Computed values

PET-MAD-S 1.6 (machine-learned potential) predicts that K2AlF6 (P-3m1) (at 15 GPa) has a Hill-averaged shear modulus G<sub>H</sub> of 39.27 GPa, a Hill-averaged Young's modulus of 105.0 GPa, a stiffness matrix element C11 of 154.2 GPa, a stiffness matrix element C12 of 79.71 GPa, a stiffness matrix element C13 of 85.01 GPa and a stiffness matrix element C33 of 159.3 GPa. rMS-RPBEl gives orthorhombic CaCu<sub>2</sub>Se<sub>3</sub>SiTe (Amm2) (Cm chemical order, 41% hetero-pairs) a calculated band-gap energy of 1.14 eV. r2SCAN meta-GGA gives RuNi3Cu4 (P-4m2) (remark: doubtful) an orbital moment of the most magnetic element of 0.083 Bohr magnetons. SevenNet-l3i5 (machine-learned potential) gives tetragonal Cs<sub>4</sub>N<sub>8</sub>Nb<sub>3</sub>Ta (P-4) an E<sub>f</sub> of -0.83 eV atom⁻¹.